Simulation summary

Within DFT (r2SCAN), Ga3AsSb2 [Cmc21] is found to have an a of 4.215 Å, a unit cell dimension b of 21.87 Å, a c-axis lattice parameter of 6.951 Å, a density of 5.469 g/cm3 and a mean NN distance of 2.526 Å. MoPt3Al2 [P4/mmm] (on the lattice of MoRh3Al2) was studied in rSCAN, where its electronic DOS in a window of about ±0.2 eV centered on the Fermi energy equals 0.590 states/eV per atom. Within DFT (PBEsol), VMoSi2 [Pmm2] (on the lattice of TiMoSi2) is found to have an electron-phonon resistivity at 300 K of 21 μΩ-cm. AsMnSe4 [P-1] was studied in rVV10, where its magnetic moment equals 0.4 μ_B/atom. Al5TaTi2 [Pmmm] was studied in hybrid DFT (HSE06), where its θD from elastic constants equals 544.0 K. Within DFT (r2SCAN), La2AlCd [Cmmm] is found to have an electronic DOS in a window of about ±0.4 eV centered on the Fermi energy of 0.723 states/eV per atom. Within r²SCAN0, GaHfLiPd [F-43m] (in the LiTiPdGa lattice) is found to have a calculated energy gap of 2.1 eV. Within DFT (PBEsol), C2TiV [P6_3/mmc] is found to have a lowest ω_opt(Γ) (< 0 if imaginary) of 172.4 1/cm.